First-principles data

Within r2SCAN meta-GGA, KTlWS₄ (potassium thallium tungsten sulfide) [P2₁/m] is found to have a r2SCAN gap without the coupling of 2.10 eV.